First-principles data

formula  symmetry  system  theory  calculated electronic gap between occupied and empty levels [eV]
In6N5As  P31m  neutral As interstitial, 36-atom cell  DFT (PBEsol)  0.000